Relaxed structures from a DFT study of hexafluorobutadiene adsorbed on fluorinated rutile SnO2(110), with 4.7 terminal F and 4.7 bridging F per nm²

They can include metastable forms and reference structures, such as a clean host or a free molecule. Learned potentials proposed many of the starting structures, and made any amorphous part.

A slab (C4F30O84Sn48), relaxed in r2SCAN+rVV10 with the first 78 atoms held:
166
Lattice="11.7086 0 0 4.0184 10.9974 0 0 0 35" pbc="T T F"
F 2.622 1.834 5.001
F 5.241 3.667 5.001
F 7.865 5.499 5.001
F 10.487 7.33 5.001
F 13.108 9.16 5.001
F 4.019 10.996 5
F 7.162 0.92 5.77
F 9.783 2.751 5.77
F 12.404 4.586 5.769
F 3.317 6.419 5.77
F 5.939 8.251 5.77
F 8.559 10.085 5.769
Sn 11.705 0.003 6.897
Sn 2.618 1.837 6.897
Sn 5.239 3.67 6.898
Sn 7.86 5.502 6.898
Sn 10.481 7.336 6.897
Sn 13.102 9.168 6.897
O 9.626 0.186 7.003
O 4.697 1.655 7.011
O 12.247 2.019 7.004
O 7.318 3.487 7.01
O 3.159 3.853 7.006
O 9.939 5.321 7.011
O 5.781 5.686 7.006
O 12.559 7.154 7.012
O 8.402 7.519 7.005
O 3.473 8.987 7.01
O 11.023 9.352 7.005
O 6.094 10.82 7.011
Sn 5.851 0.004 7.1
Sn 8.472 1.837 7.101
Sn 11.093 3.67 7.098
Sn 13.714 5.503 7.1
Sn 4.627 7.336 7.1
Sn 7.248 9.169 7.099
O 7.161 0.921 8.353
O 9.782 2.755 8.352
O 12.402 4.587 8.352
O 3.316 6.42 8.352
O 5.937 8.254 8.352
O 8.558 10.087 8.352
O 11.704 0.006 8.982
O 2.617 1.838 8.983
O 5.239 3.671 8.984
O 7.86 5.503 8.984
O 10.481 7.336 8.983
O 13.102 9.17 8.983
Sn 1.308 0.92 10.277
Sn 3.929 2.753 10.277
Sn 6.55 4.586 10.278
Sn 9.171 6.419 10.278
Sn 11.792 8.252 10.277
Sn 14.413 10.085 10.277
O 9.217 0.771 10.363
Sn 7.162 0.921 10.416
O 5.106 1.071 10.364
O 11.839 2.604 10.364
Sn 9.783 2.753 10.415
O 7.727 2.903 10.363
O 2.751 4.437 10.364
Sn 12.404 4.586 10.414
O 10.348 4.736 10.364
O 5.373 6.27 10.362
Sn 3.317 6.42 10.415
O 12.969 6.569 10.362
O 7.994 8.103 10.363
Sn 5.938 8.252 10.415
O 3.882 8.402 10.363
O 10.614 9.936 10.362
Sn 8.559 10.085 10.415
O 6.503 10.235 10.362
O 11.706 0.004 11.594
O 2.618 1.837 11.595
O 5.239 3.671 11.595
O 7.86 5.504 11.595
O 10.482 7.336 11.595
O 13.102 9.169 11.594
O 7.16 0.92 12.461
O 9.781 2.752 12.458
O 12.406 4.589 12.457
O 3.318 6.422 12.46
O 5.938 8.253 12.461
O 8.559 10.086 12.461
Sn 11.706 0.005 13.628
Sn 2.618 1.837 13.629
Sn 5.239 3.671 13.629
Sn 7.86 5.504 13.63
Sn 10.481 7.337 13.63
Sn 13.102 9.169 13.628
O 9.649 0.154 13.699
O 4.674 1.689 13.703
O 12.271 1.987 13.697
O 7.295 3.521 13.7
O 3.183 3.82 13.7
O 9.916 5.354 13.698
O 5.805 5.653 13.701
O 12.537 7.186 13.7
O 8.426 7.485 13.702
O 3.449 9.02 13.703
O 11.047 9.318 13.7
O 6.071 10.853 13.701
Sn 5.85 0.004 13.776
Sn 8.47 1.835 13.77
Sn 11.094 3.671 13.761
Sn 13.717 5.505 13.771
Sn 4.628 7.337 13.776
Sn 7.248 9.169 13.775
O 7.164 0.921 15.081
O 9.786 2.754 15.07
O 12.403 4.583 15.071
O 3.317 6.417 15.08
O 5.938 8.253 15.081
O 8.559 10.086 15.082
O 11.704 0.011 15.702
O 2.615 1.84 15.704
O 5.239 3.673 15.704
O 7.862 5.501 15.705
O 10.482 7.336 15.704
O 13.098 9.17 15.702
Sn 1.308 0.92 16.95
Sn 3.93 2.754 16.945
Sn 9.169 6.423 16.95
Sn 14.413 10.083 16.941
Sn 6.549 4.589 16.951
Sn 11.79 8.254 16.951
O 9.246 0.743 17.071
O 5.088 1.106 17.075
O 11.862 2.574 17.093
Sn 9.78 2.756 17.135
O 7.705 2.938 17.073
O 2.768 4.402 17.073
Sn 12.403 4.592 17.141
O 10.326 4.769 17.072
O 5.394 6.238 17.073
O 12.944 6.601 17.065
O 8.016 8.072 17.072
O 3.856 8.432 17.068
O 10.639 9.905 17.075
O 6.479 10.269 17.068
Sn 7.163 0.92 17.162
Sn 3.317 6.419 17.16
Sn 5.937 8.254 17.161
Sn 8.558 10.087 17.162
F 2.62 1.842 18.29
F 5.235 3.672 18.292
F 7.865 5.5 18.293
F 10.483 7.333 18.292
F 13.104 9.17 18.29
F 15.719 10.995 18.286
F 7.21 0.931 19.072
F 9.784 2.762 19.061
F 12.391 4.612 19.061
F 3.296 6.393 19.067
F 5.927 8.259 19.066
F 8.559 10.098 19.067
F 0.923 1.331 20.541
F 10.117 0.494 20.732
F 2.67 3.293 20.789
C 12.259 2.441 21.178
C 1.478 3.427 21.276
C 9.935 1.606 21.366
C 10.912 2.516 21.621
F 8.718 1.786 21.763
F 12.979 4.573 21.833
F 10.547 3.611 22.282

A slab (C4F30O84Sn48), relaxed in r2SCAN+rVV10 with the first 78 atoms held:
166
Lattice="11.7086 0 0 4.0184 10.9974 0 0 0 35" pbc="T T F"
F 2.622 1.834 5.001
F 5.241 3.667 5.001
F 7.865 5.499 5.001
F 10.487 7.33 5.001
F 13.108 9.16 5.001
F 4.019 10.996 5
F 7.162 0.92 5.77
F 9.783 2.751 5.77
F 12.404 4.586 5.769
F 3.317 6.419 5.77
F 5.939 8.251 5.77
F 8.559 10.085 5.769
Sn 11.705 0.003 6.897
Sn 2.618 1.837 6.897
Sn 5.239 3.67 6.898
Sn 7.86 5.502 6.898
Sn 10.481 7.336 6.897
Sn 13.102 9.168 6.897
O 9.626 0.186 7.003
O 4.697 1.655 7.011
O 12.247 2.019 7.004
O 7.318 3.487 7.01
O 3.159 3.853 7.006
O 9.939 5.321 7.011
O 5.781 5.686 7.006
O 12.559 7.154 7.012
O 8.402 7.519 7.005
O 3.473 8.987 7.01
O 11.023 9.352 7.005
O 6.094 10.82 7.011
Sn 5.851 0.004 7.1
Sn 8.472 1.837 7.101
Sn 11.093 3.67 7.098
Sn 13.714 5.503 7.1
Sn 4.627 7.336 7.1
Sn 7.248 9.169 7.099
O 7.161 0.921 8.353
O 9.782 2.755 8.352
O 12.402 4.587 8.352
O 3.316 6.42 8.352
O 5.937 8.254 8.352
O 8.558 10.087 8.352
O 11.704 0.006 8.982
O 2.617 1.838 8.983
O 5.239 3.671 8.984
O 7.86 5.503 8.984
O 10.481 7.336 8.983
O 13.102 9.17 8.983
Sn 1.308 0.92 10.277
Sn 3.929 2.753 10.277
Sn 6.55 4.586 10.278
Sn 9.171 6.419 10.278
Sn 11.792 8.252 10.277
Sn 14.413 10.085 10.277
O 9.217 0.771 10.363
Sn 7.162 0.921 10.416
O 5.106 1.071 10.364
O 11.839 2.604 10.364
Sn 9.783 2.753 10.415
O 7.727 2.903 10.363
O 2.751 4.437 10.364
Sn 12.404 4.586 10.414
O 10.348 4.736 10.364
O 5.373 6.27 10.362
Sn 3.317 6.42 10.415
O 12.969 6.569 10.362
O 7.994 8.103 10.363
Sn 5.938 8.252 10.415
O 3.882 8.402 10.363
O 10.614 9.936 10.362
Sn 8.559 10.085 10.415
O 6.503 10.235 10.362
O 11.706 0.004 11.594
O 2.618 1.837 11.595
O 5.239 3.671 11.595
O 7.86 5.504 11.595
O 10.482 7.336 11.595
O 13.102 9.169 11.594
O 7.16 0.921 12.461
O 9.782 2.754 12.459
O 12.404 4.587 12.459
O 3.318 6.418 12.459
O 5.94 8.252 12.46
O 8.559 10.085 12.462
Sn 11.706 0.004 13.63
Sn 2.618 1.836 13.63
Sn 5.238 3.669 13.627
Sn 7.862 5.504 13.627
Sn 10.483 7.337 13.63
Sn 13.103 9.169 13.63
O 9.65 0.153 13.7
O 4.673 1.687 13.699
O 12.271 1.986 13.7
O 7.295 3.521 13.703
O 3.182 3.818 13.7
O 9.918 5.354 13.699
O 5.806 5.651 13.704
O 12.538 7.186 13.699
O 8.427 7.486 13.7
O 3.45 9.019 13.699
O 11.048 9.318 13.701
O 6.071 10.852 13.7
Sn 5.85 0.004 13.775
Sn 8.471 1.836 13.77
Sn 11.095 3.671 13.77
Sn 13.714 5.502 13.77
Sn 4.629 7.337 13.77
Sn 7.25 9.169 13.775
O 7.163 0.919 15.079
O 9.785 2.752 15.072
O 12.404 4.587 15.079
O 3.315 6.421 15.072
O 5.937 8.254 15.078
O 8.559 10.085 15.084
O 11.706 0.003 15.705
O 2.616 1.833 15.706
O 5.233 3.664 15.7
O 7.868 5.507 15.7
O 10.486 7.338 15.706
O 13.104 9.168 15.706
Sn 6.551 4.585 16.925
Sn 1.307 0.918 16.954
Sn 3.926 2.75 16.951
Sn 9.175 6.421 16.95
Sn 11.795 8.254 16.954
Sn 14.414 10.084 16.95
O 9.241 0.74 17.076
O 5.083 1.104 17.071
O 11.858 2.569 17.076
Sn 9.783 2.754 17.141
O 7.705 2.939 17.054
O 2.775 4.402 17.067
O 10.326 4.769 17.067
O 5.397 6.232 17.052
Sn 3.319 6.417 17.142
O 12.952 6.602 17.078
O 8.019 8.068 17.069
O 3.861 8.431 17.078
O 10.643 9.907 17.082
O 6.477 10.261 17.084
Sn 7.161 0.924 17.156
Sn 12.405 4.586 17.159
Sn 5.941 8.248 17.156
Sn 8.56 10.084 17.163
F 11.703 0.002 18.294
F 2.616 1.838 18.294
F 5.245 3.681 18.291
F 7.857 5.49 18.291
F 10.484 7.333 18.293
F 13.107 9.17 18.295
F 7.159 0.99 19.065
F 9.743 2.783 19.054
F 12.404 4.585 19.066
F 3.361 6.384 19.054
F 5.947 8.178 19.065
F 8.56 10.084 19.068
F 5.851 2.964 21.082
C 6.786 3.908 21.076
C 6.347 5.265 21.072
F 7.281 6.21 21.073
C 8.079 3.491 21.18
F 9.094 4.293 21.222
F 4.04 4.878 21.219
C 5.053 5.681 21.172
F 8.382 2.247 21.328
F 4.748 6.926 21.314

A slab (C4F30O84Sn48), relaxed in r2SCAN+rVV10 with the first 78 atoms held:
166
Lattice="11.7086 0 0 4.0184 10.9974 0 0 0 35" pbc="T T F"
F 2.622 1.834 5.001
F 5.241 3.667 5.001
F 7.865 5.499 5.001
F 10.487 7.33 5.001
F 13.108 9.16 5.001
F 4.019 10.996 5
F 7.162 0.92 5.77
F 9.783 2.751 5.77
F 12.404 4.586 5.769
F 3.317 6.419 5.77
F 5.939 8.251 5.77
F 8.559 10.085 5.769
Sn 11.705 0.003 6.897
Sn 2.618 1.837 6.897
Sn 5.239 3.67 6.898
Sn 7.86 5.502 6.898
Sn 10.481 7.336 6.897
Sn 13.102 9.168 6.897
O 9.626 0.186 7.003
O 4.697 1.655 7.011
O 12.247 2.019 7.004
O 7.318 3.487 7.01
O 3.159 3.853 7.006
O 9.939 5.321 7.011
O 5.781 5.686 7.006
O 12.559 7.154 7.012
O 8.402 7.519 7.005
O 3.473 8.987 7.01
O 11.023 9.352 7.005
O 6.094 10.82 7.011
Sn 5.851 0.004 7.1
Sn 8.472 1.837 7.101
Sn 11.093 3.67 7.098
Sn 13.714 5.503 7.1
Sn 4.627 7.336 7.1
Sn 7.248 9.169 7.099
O 7.161 0.921 8.353
O 9.782 2.755 8.352
O 12.402 4.587 8.352
O 3.316 6.42 8.352
O 5.937 8.254 8.352
O 8.558 10.087 8.352
O 11.704 0.006 8.982
O 2.617 1.838 8.983
O 5.239 3.671 8.984
O 7.86 5.503 8.984
O 10.481 7.336 8.983
O 13.102 9.17 8.983
Sn 1.308 0.92 10.277
Sn 3.929 2.753 10.277
Sn 6.55 4.586 10.278
Sn 9.171 6.419 10.278
Sn 11.792 8.252 10.277
Sn 14.413 10.085 10.277
O 9.217 0.771 10.363
Sn 7.162 0.921 10.416
O 5.106 1.071 10.364
O 11.839 2.604 10.364
Sn 9.783 2.753 10.415
O 7.727 2.903 10.363
O 2.751 4.437 10.364
Sn 12.404 4.586 10.414
O 10.348 4.736 10.364
O 5.373 6.27 10.362
Sn 3.317 6.42 10.415
O 12.969 6.569 10.362
O 7.994 8.103 10.363
Sn 5.938 8.252 10.415
O 3.882 8.402 10.363
O 10.614 9.936 10.362
Sn 8.559 10.085 10.415
O 6.503 10.235 10.362
O 11.706 0.004 11.594
O 2.618 1.837 11.595
O 5.239 3.671 11.595
O 7.86 5.504 11.595
O 10.482 7.336 11.595
O 13.102 9.169 11.594
O 7.162 0.92 12.462
O 9.782 2.754 12.461
O 12.401 4.588 12.46
O 3.314 6.421 12.458
O 5.938 8.254 12.459
O 8.56 10.086 12.461
Sn 11.707 0.006 13.628
Sn 2.618 1.838 13.631
Sn 5.239 3.67 13.63
Sn 7.859 5.503 13.63
Sn 10.479 7.335 13.627
Sn 13.103 9.17 13.624
O 9.651 0.154 13.698
O 4.674 1.688 13.702
O 12.272 1.988 13.698
O 7.294 3.521 13.702
O 3.183 3.82 13.698
O 9.915 5.353 13.7
O 5.804 5.652 13.697
O 12.536 7.187 13.703
O 8.424 7.485 13.697
O 3.451 9.021 13.7
O 11.046 9.317 13.701
O 6.072 10.853 13.7
Sn 5.852 0.005 13.776
Sn 8.473 1.837 13.776
Sn 11.093 3.67 13.775
Sn 13.712 5.502 13.77
Sn 4.628 7.337 13.767
Sn 7.25 9.17 13.772
O 7.162 0.92 15.081
O 9.786 2.752 15.082
O 12.406 4.585 15.08
O 3.319 6.417 15.071
O 5.939 8.252 15.074
O 8.558 10.083 15.081
O 11.71 0.013 15.703
O 2.617 1.84 15.707
O 5.235 3.673 15.705
O 7.856 5.504 15.704
O 10.471 7.334 15.699
O 13.104 9.176 15.694
Sn 11.789 8.254 16.923
Sn 14.415 10.09 16.937
Sn 1.309 0.924 16.956
Sn 3.929 2.754 16.953
Sn 6.549 4.585 16.951
Sn 9.167 6.417 16.951
O 9.243 0.738 17.068
O 5.083 1.103 17.073
O 11.866 2.577 17.088
O 7.703 2.934 17.07
O 2.774 4.409 17.083
O 10.324 4.77 17.065
O 5.393 6.238 17.072
Sn 3.316 6.421 17.141
O 12.949 6.609 17.054
O 8.012 8.067 17.08
Sn 5.936 8.253 17.148
O 3.857 8.437 17.058
O 10.638 9.9 17.063
O 6.479 10.266 17.074
Sn 7.162 0.92 17.161
Sn 9.782 2.754 17.162
Sn 12.401 4.592 17.16
Sn 8.559 10.085 17.161
F 2.621 1.837 18.296
F 5.238 3.673 18.293
F 7.858 5.502 18.293
F 10.495 7.332 18.286
F 13.11 9.15 18.275
F 4.017 10.99 18.294
F 7.173 0.892 19.066
F 9.784 2.76 19.066
F 12.398 4.675 19.068
F 3.313 6.463 19.057
F 5.884 8.252 19.062
F 8.562 10.066 19.067
F 11.555 8.753 20.561
F 13.96 9.874 20.806
C 12.166 7.678 20.962
F 11.37 6.671 21.142
C 14.439 8.659 21.075
C 13.501 7.593 21.194
C 4.076 8.561 21.241
F 4.837 9.607 21.194
F 4.703 7.466 21.509
F 13.96 6.421 21.609

A slab (C4F30O84Sn48), relaxed in r2SCAN+rVV10 with the first 78 atoms held:
166
Lattice="11.7086 0 0 4.0184 10.9974 0 0 0 35" pbc="T T F"
F 2.622 1.834 5.001
F 5.241 3.667 5.001
F 7.865 5.499 5.001
F 10.487 7.33 5.001
F 13.108 9.16 5.001
F 4.019 10.996 5
F 7.162 0.92 5.77
F 9.783 2.751 5.77
F 12.404 4.586 5.769
F 3.317 6.419 5.77
F 5.939 8.251 5.77
F 8.559 10.085 5.769
Sn 11.705 0.003 6.897
Sn 2.618 1.837 6.897
Sn 5.239 3.67 6.898
Sn 7.86 5.502 6.898
Sn 10.481 7.336 6.897
Sn 13.102 9.168 6.897
O 9.626 0.186 7.003
O 4.697 1.655 7.011
O 12.247 2.019 7.004
O 7.318 3.487 7.01
O 3.159 3.853 7.006
O 9.939 5.321 7.011
O 5.781 5.686 7.006
O 12.559 7.154 7.012
O 8.402 7.519 7.005
O 3.473 8.987 7.01
O 11.023 9.352 7.005
O 6.094 10.82 7.011
Sn 5.851 0.004 7.1
Sn 8.472 1.837 7.101
Sn 11.093 3.67 7.098
Sn 13.714 5.503 7.1
Sn 4.627 7.336 7.1
Sn 7.248 9.169 7.099
O 7.161 0.921 8.353
O 9.782 2.755 8.352
O 12.402 4.587 8.352
O 3.316 6.42 8.352
O 5.937 8.254 8.352
O 8.558 10.087 8.352
O 11.704 0.006 8.982
O 2.617 1.838 8.983
O 5.239 3.671 8.984
O 7.86 5.503 8.984
O 10.481 7.336 8.983
O 13.102 9.17 8.983
Sn 1.308 0.92 10.277
Sn 3.929 2.753 10.277
Sn 6.55 4.586 10.278
Sn 9.171 6.419 10.278
Sn 11.792 8.252 10.277
Sn 14.413 10.085 10.277
O 9.217 0.771 10.363
Sn 7.162 0.921 10.416
O 5.106 1.071 10.364
O 11.839 2.604 10.364
Sn 9.783 2.753 10.415
O 7.727 2.903 10.363
O 2.751 4.437 10.364
Sn 12.404 4.586 10.414
O 10.348 4.736 10.364
O 5.373 6.27 10.362
Sn 3.317 6.42 10.415
O 12.969 6.569 10.362
O 7.994 8.103 10.363
Sn 5.938 8.252 10.415
O 3.882 8.402 10.363
O 10.614 9.936 10.362
Sn 8.559 10.085 10.415
O 6.503 10.235 10.362
O 11.706 0.004 11.594
O 2.618 1.837 11.595
O 5.239 3.671 11.595
O 7.86 5.504 11.595
O 10.482 7.336 11.595
O 13.102 9.169 11.594
O 7.162 0.919 12.461
O 9.784 2.752 12.459
O 12.406 4.586 12.46
O 3.316 6.42 12.46
O 5.937 8.253 12.459
O 8.56 10.087 12.46
Sn 11.706 0.004 13.625
Sn 2.62 1.838 13.627
Sn 5.24 3.671 13.631
Sn 7.861 5.503 13.63
Sn 10.481 7.335 13.631
Sn 13.101 9.167 13.627
O 9.649 0.152 13.7
O 4.676 1.688 13.699
O 12.272 1.986 13.701
O 7.296 3.521 13.7
O 3.185 3.82 13.7
O 9.916 5.353 13.7
O 5.805 5.652 13.701
O 12.537 7.186 13.699
O 8.426 7.485 13.7
O 3.449 9.019 13.7
O 11.046 9.317 13.699
O 6.072 10.853 13.7
Sn 5.851 0.004 13.776
Sn 8.472 1.836 13.771
Sn 11.095 3.671 13.771
Sn 13.715 5.503 13.776
Sn 4.626 7.335 13.771
Sn 7.25 9.17 13.77
O 7.162 0.922 15.081
O 9.782 2.755 15.073
O 12.403 4.588 15.081
O 3.318 6.418 15.081
O 5.939 8.251 15.073
O 8.559 10.084 15.08
O 11.706 0.003 15.697
O 2.628 1.841 15.7
O 5.243 3.671 15.707
O 7.861 5.502 15.706
O 10.479 7.334 15.707
O 13.095 9.163 15.7
Sn 1.312 0.924 16.931
Sn 14.41 10.081 16.932
Sn 3.933 2.755 16.955
Sn 6.552 4.587 16.953
Sn 9.17 6.418 16.953
Sn 11.79 8.25 16.954
O 9.244 0.736 17.06
O 5.087 1.104 17.076
O 11.864 2.568 17.056
Sn 9.787 2.75 17.145
O 7.712 2.936 17.082
O 2.777 4.405 17.074
O 10.323 4.763 17.08
O 5.4 6.242 17.08
O 12.945 6.599 17.075
O 8.011 8.069 17.081
Sn 5.936 8.255 17.145
O 3.859 8.436 17.058
O 10.636 9.901 17.076
O 6.478 10.269 17.061
Sn 7.164 0.919 17.159
Sn 12.406 4.584 17.161
Sn 3.317 6.42 17.161
Sn 8.558 10.086 17.159
F 11.707 0.004 18.282
F 2.615 1.833 18.286
F 5.244 3.672 18.294
F 7.861 5.503 18.296
F 10.478 7.333 18.294
F 13.107 9.172 18.286
F 7.194 0.911 19.067
F 9.828 2.694 19.06
F 12.401 4.556 19.067
F 3.323 6.447 19.067
F 5.898 8.31 19.06
F 8.528 10.093 19.066
F 1.479 0.989 20.959
F 14.295 9.983 20.959
C 11.024 0.075 21.143
C 4.749 10.899 21.145
F 9.078 1.323 21.299
C 10.367 1.252 21.312
F 6.693 9.648 21.31
C 5.405 9.722 21.32
F 10.958 2.375 21.559
F 4.812 8.601 21.571

A slab (C4F30O84Sn48), relaxed in r2SCAN+rVV10 with the first 78 atoms held:
166
Lattice="11.7086 0 0 4.0184 10.9974 0 0 0 35" pbc="T T F"
F 2.622 1.834 5.001
F 5.241 3.667 5.001
F 7.865 5.499 5.001
F 10.487 7.33 5.001
F 13.108 9.16 5.001
F 4.019 10.996 5
F 7.162 0.92 5.77
F 9.783 2.751 5.77
F 12.404 4.586 5.769
F 3.317 6.419 5.77
F 5.939 8.251 5.77
F 8.559 10.085 5.769
Sn 11.705 0.003 6.897
Sn 2.618 1.837 6.897
Sn 5.239 3.67 6.898
Sn 7.86 5.502 6.898
Sn 10.481 7.336 6.897
Sn 13.102 9.168 6.897
O 9.626 0.186 7.003
O 4.697 1.655 7.011
O 12.247 2.019 7.004
O 7.318 3.487 7.01
O 3.159 3.853 7.006
O 9.939 5.321 7.011
O 5.781 5.686 7.006
O 12.559 7.154 7.012
O 8.402 7.519 7.005
O 3.473 8.987 7.01
O 11.023 9.352 7.005
O 6.094 10.82 7.011
Sn 5.851 0.004 7.1
Sn 8.472 1.837 7.101
Sn 11.093 3.67 7.098
Sn 13.714 5.503 7.1
Sn 4.627 7.336 7.1
Sn 7.248 9.169 7.099
O 7.161 0.921 8.353
O 9.782 2.755 8.352
O 12.402 4.587 8.352
O 3.316 6.42 8.352
O 5.937 8.254 8.352
O 8.558 10.087 8.352
O 11.704 0.006 8.982
O 2.617 1.838 8.983
O 5.239 3.671 8.984
O 7.86 5.503 8.984
O 10.481 7.336 8.983
O 13.102 9.17 8.983
Sn 1.308 0.92 10.277
Sn 3.929 2.753 10.277
Sn 6.55 4.586 10.278
Sn 9.171 6.419 10.278
Sn 11.792 8.252 10.277
Sn 14.413 10.085 10.277
O 9.217 0.771 10.363
Sn 7.162 0.921 10.416
O 5.106 1.071 10.364
O 11.839 2.604 10.364
Sn 9.783 2.753 10.415
O 7.727 2.903 10.363
O 2.751 4.437 10.364
Sn 12.404 4.586 10.414
O 10.348 4.736 10.364
O 5.373 6.27 10.362
Sn 3.317 6.42 10.415
O 12.969 6.569 10.362
O 7.994 8.103 10.363
Sn 5.938 8.252 10.415
O 3.882 8.402 10.363
O 10.614 9.936 10.362
Sn 8.559 10.085 10.415
O 6.503 10.235 10.362
O 11.706 0.004 11.594
O 2.618 1.837 11.595
O 5.239 3.671 11.595
O 7.86 5.504 11.595
O 10.482 7.336 11.595
O 13.102 9.169 11.594
O 7.165 0.92 12.456
O 9.786 2.753 12.454
O 12.422 4.598 12.463
O 3.319 6.419 12.478
O 5.919 8.236 12.463
O 8.558 10.082 12.451
Sn 11.706 0.004 13.635
Sn 2.619 1.836 13.635
Sn 5.239 3.67 13.638
Sn 7.862 5.501 13.635
Sn 10.482 7.336 13.635
Sn 13.104 9.167 13.638
Sn 5.86 0.01 13.739
O 9.647 0.156 13.724
O 4.678 1.684 13.718
Sn 8.466 1.832 13.746
O 12.271 1.988 13.726
O 7.297 3.516 13.719
Sn 11.11 3.68 13.736
O 3.185 3.816 13.747
O 9.919 5.353 13.721
O 5.807 5.65 13.747
O 12.536 7.188 13.742
O 8.424 7.484 13.725
O 3.45 9.021 13.741
Sn 7.231 9.155 13.731
O 11.045 9.322 13.723
O 6.071 10.849 13.719
Sn 2.011 5.506 13.799
Sn 4.623 7.332 13.805
O 9.779 2.759 15.037
O 8.556 10.086 15.026
O 7.159 0.922 15.117
O 12.387 4.577 15.109
O 3.315 6.42 15.119
O 5.958 8.266 15.115
O 11.707 0.008 15.739
O 2.629 1.813 15.739
O 5.278 3.616 15.744
O 7.875 5.489 15.739
O 10.472 7.343 15.739
O 13.074 9.211 15.744
Sn 1.307 0.919 16.99
Sn 3.923 2.757 16.99
Sn 9.788 2.755 17.032
Sn 6.549 4.591 16.989
Sn 9.175 6.415 16.988
Sn 11.8 8.238 16.99
Sn 8.557 10.081 17.009
Sn 14.422 10.079 16.991
O 2.771 4.402 17.105
O 5.398 6.239 17.109
O 12.947 6.59 17.119
O 3.865 8.431 17.119
O 9.262 0.775 17.195
Sn 7.166 0.914 17.197
O 5.064 1.065 17.216
O 11.823 2.561 17.152
O 7.748 2.94 17.23
Sn 12.413 4.585 17.191
O 10.306 4.731 17.176
Sn 3.319 6.416 17.199
O 8.043 8.101 17.189
Sn 5.933 8.245 17.203
O 10.599 9.889 17.203
O 6.522 10.276 17.198
F 2.596 1.857 18.345
F 5.251 3.657 18.34
F 7.854 5.519 18.344
F 10.493 7.305 18.347
F 13.096 9.184 18.34
F 4.023 10.996 18.347
F 7.151 0.875 19.127
F 12.36 4.52 19.106
F 3.32 6.406 19.107
F 5.995 8.276 19.116
F 9.959 2.713 19.362
F 9.761 4.644 20.386
C 9.639 3.355 20.605
F 7.364 3.969 20.776
F 9.638 0.468 20.88
C 8.243 3.001 21.013
F 10.569 2.934 21.433
C 7.827 1.843 21.52
F 11.883 10.522 21.692
C 8.648 0.594 21.771
F 6.556 1.704 21.841
F 9.198 0.619 22.996
